Simulation summary

K₂CaThSe₄ [P2/m], evaluated at temperature T = 600 K by r2SCAN+rVV10 → median speed (heat carriers along the best direction) 1.4 km/s, median lifetime (heat carriers along the best direction) 5.3 ps
leiteite (zinc metaarsenite), evaluated at temperature T = 300 K by r2SCAN+rVV10 → median speed (heat carriers along the worst direction) 1.6 km/s, median lifetime (heat carriers along the worst direction) 23 ps
RbAu(IO₃)₄ [C2], evaluated at temperature T = 300 K by r²SCAN → median speed (heat carriers along the worst direction) 1.0 km/s, median lifetime (heat carriers along the worst direction) 8.8 ps
MnCr2S4 [C2/m], at 300 K by r²SCAN → median speed (heat carriers along the best direction) 2.2 km/s, median lifetime (heat carriers along the best direction) 5.5 ps